Q: What does PBEsol give for Y2SSe2 in P-6m2 (+2% biaxial strain in the (0001) plane)?
A: The lattice constant a is 4.411 Å, the lattice constant c is 8.907 Å, the density is 4.069 g/cm³, the mean distance to the nearest neighbour is 2.764 Å, the shortest distance from Y to its first shell of neighbours is 2.547 Å and the longest distance from Y to its first shell of neighbours is 3.003 Å.